We ran r²SCAN+rVV10 and r²SCAN on ordered Hf0.25Zr0.75Se2 in R-3m and found that its e⁻ polaron eff. mass is 0.65 m₀.
We ran r2SCAN meta-GGA on SrAg2GaSn in I4mm and found that its elastic stiffness C44 is 15.5 GPa.
When Ca3Ge in Cmcm is calculated with r2SCAN meta-GGA, the N(E_F) is 0.21 per eV per atom.
We ran r2SCAN meta-GGA on the 193Ir Mössbauer spectrum of V2RuIr in Amm2 and found that its Ir Mössbauer ΔE_Q is -0.72 mm/s, its EFG tensor eigenvalue V_zz for Ir is -4.09 ×10²¹ V/m² and its asymmetry parameter η of the Ir EFG tensor is 0.96.
When MgAu4Zn3 in P4/mmm is calculated with r2SCAN meta-GGA, the Ranganathan–Ostoja-Starzewski anisotropy index is 9.1.
We ran r²SCAN+SOC on hole carriers in InS in P6_3/mmc and found that its Seebeck coefficient (1e+21 cm⁻³ doping, 900 K) is 75 μV/K.
We ran r2SCAN meta-GGA on tetragonal perovskite TiSnO3 in P4mm and found that its e⁻ polaron eff. mass is 3.9 m₀.
When NpCl2F5 in P-1 is calculated with r²SCAN+rVV10 shifted to the HSE06 gap, the computed absorption onset relative to the band gap is 0.87 eV, the photon energy hν at the 10 per micron onset of direct absorption is 3.53 eV, the direct optical absorption coefficient α at λ = 589 nm is 0.45 per μm and the maximum theoretical PV efficiency for a 0.5-micrometer-thick absorber (direct absorption only) is 12.4 %.
We ran r²SCAN+SOC on Hf3Zr3MnTe2 in P-62m and found that its orbital contribution to the Hf magnetic moment with spins oriented along the c axis is -0.033 μB, its orbital contribution to the Zr magnetic moment with spins oriented along the c axis is 0.008 μB, its orbital contribution to the Mn magnetic moment with spins oriented along the c axis is -0.019 μB, its orbital magnetic moment of hafnium with spins along the a axis is -0.016 μB and its orbital magnetic moment of manganese with spins along the a axis is -0.035 μB.
We ran r²SCAN with HSE06 band edges on Sn on Bi's site in Bi2W2O9 in Pbcn (in the growth that favours it most) and found that its formation energy with the Fermi level at midgap is 0.63 eV.
We ran r2SCAN meta-GGA on the Mössbauer signal from 193Ir nuclei in BaIr2In3 in Cmcm and found that its Ir Mössbauer ΔE_Q is -2.83 mm/s, its EFG tensor eigenvalue V_zz for Ir is -18.4 ×10²¹ V/m² and its asymmetry parameter η of the Ir EFG tensor is 0.06.
We ran r2SCAN meta-GGA on PtPb4 in P4/nbm and found that its EFG tensor eigenvalue V_zz for Pt is 6.96 ×10²¹ V/m² and its asymmetry parameter η of the Pt EFG tensor is 0.00.
When PtPuBr6 in C2/m is calculated with r²SCAN+rVV10 shifted to the HSE06 gap, the direct optical absorption coefficient α at λ = 589 nm is 12 per μm.
We ran r2SCAN meta-GGA on CeSnOS2 in P4/nmm and found that its Ce 5d PDOS at E_F (states/eV/Ce atom) is 0.051, its Ce 4f PDOS at E_F (states/eV/Ce atom) is 3.41, its Sn 5s PDOS at E_F (states/eV/Sn atom) is 0.30, its Sn 5p PDOS at E_F (states/eV/Sn atom) is 0.15, its O 2p PDOS at E_F (states/eV/O atom) is 0.036 and its S 3p PDOS at E_F (states/eV/S atom) is 0.25.
When hole carriers in Rb3(B12H12)Cl in R-3m is calculated with HSE06+SOC (remark: The holes are so heavy that they may hop rather than move in bands, which the calculation assumes), the Seebeck coefficient (1e+18 cm⁻³ doping, 300 K) is 750 μV/K, the Seebeck coefficient (1e+19 cm⁻³ doping, 300 K) is 551 μV/K, the Seebeck coefficient (1e+20 cm⁻³ doping, 300 K) is 353 μV/K and the Seebeck coefficient (1e+21 cm⁻³ doping, 300 K) is 159 μV/K.
We ran r²SCAN+SOC on Zr5Fe4Pd in P4/mmm and found that its magnetocrystalline anisotropy constant is 0.30 MJ/m³ and its magnetocrystalline anisotropy energy is 0.081 meV per magnetic atom.
When the Co_{i} defect in non-crystalline O60Zn20Sn20 (site-averaged, E_F at VBM, μ_Co from fcc Co) is calculated with r2SCAN meta-GGA (remark: the same calculation in HSE06 failed its lab check; a learned potential made the glass; only 1 of 6 sites gave a value), the defect formation energy (q = 0) is 1.32 eV.
We ran r2SCAN meta-GGA on Li2AgNpSe4 in P2/m and found that its atomization energy per atom is 3.71 eV atom⁻¹, its density of states at the Fermi energy is 0.37 per eV per atom, its bare Sommerfeld coefficient is 7.04 mJ/(mol K²) and its theoretical density is 6.38 g/cm3.
When ThIBr in P3m1 is calculated with r²SCAN+rVV10, the total magnetic moment per atom is 0.00 μB per atom.
We ran r2SCAN meta-GGA on migration of the Al_{Si}–Vac_{Si} pair in 3C-SiC in F-43m (-1 charge state) (remark: only the highest hops were relaxed with spin polarisation; At the saddle of hop 2, ⟨S²⟩ is above 1, so a quintet or higher spin is mixed in too; At the saddle of hop 2, a fresh start with opposite moments came out 0.06 eV below the relaxed run, with a largest force of 0.23 eV/Å) and found that its migration energy along at least the [0 1 0] direction is 4.76 eV.
When a hexagonal BN (0001)/tetragonal BiOBr (001) stack is calculated with r²SCAN+rVV10 with HSE06 band edges, the conduction band offset (BN relative to BiOBr) is 4.24 eV.
When the Mössbauer signal from 197Au nuclei in La2Cu4AuSn3 in P-4m2 is calculated with r2SCAN meta-GGA, the Au Mössbauer ΔE_Q is 2.10 mm/s, the EFG tensor eigenvalue V_zz for Au is 19.8 ×10²¹ V/m² and the asymmetry parameter η of the Au EFG tensor is 0.00.
We ran r2SCAN meta-GGA on the 197Au Mössbauer spectrum of Pd2CuAu2 in C2/m and found that its Au Mössbauer ΔE_Q is 0.23 mm/s, its EFG tensor eigenvalue V_zz for Au is 2.14 ×10²¹ V/m² and its asymmetry parameter η of the Au EFG tensor is 0.05.
We ran r²SCAN+SOC on electron transport in Sr5Ta4O15 in P-3c1 and found that its Seebeck coefficient (1e+18 cm⁻³ doping, 300 K) is -541 μV/K, its Seebeck coefficient (1e+19 cm⁻³ doping, 300 K) is -343 μV/K, its Seebeck coefficient (1e+20 cm⁻³ doping, 300 K) is -154 μV/K and its Seebeck coefficient (1e+21 cm⁻³ doping, 300 K) is -79 μV/K.